DFT results

compound & method & remark & hopping rate per path for step descent at 25 °C [s⁻¹] & hopping rate per path for step descent at 100 °C [s⁻¹] & hopping rate per path for step descent at 250 °C [s⁻¹] & hopping rate per path for step descent at 400 °C [s⁻¹] \\
\hline
single adatom of Rh at a step of type A (square microfacet) on Hf(0001) & transition-state theory on PBEsol & the same calculation in r2SCAN+rVV10 missed its lab check on barriers & 0.017 & 12 & 21000 & 1.3e+06 \\